Simulation summary

Within DFT-PBEsol, Al₂CuPSe₂ (#22) (remark: doubtful: it relaxed to a cell whose proportions differ from the given one's by over 8%) is found to have an atomic volume of 21 Å3/atom.